Calculated properties

Zr2CN [#156] by HSE06 => formation energy -1.48 eV atom⁻¹